DFT results

| Crystal | Symmetry | Theory | r2SCAN full-QHA average linear CTE at room temperature [10⁻⁶/K] | Percentage of the positive CTE contribution offset by negative-Grüneisen modes at room temperature (r2SCAN) [%] |
|---|---|---|---|---|
| C40 niobium digermanide | - | r2SCAN meta-GGA | 10.1 | 0.00 |
| ZnGa<sub>2</sub>SiAs<sub>4</sub> | I-42m | r²SCAN+rVV10 | 6.3 | 7 |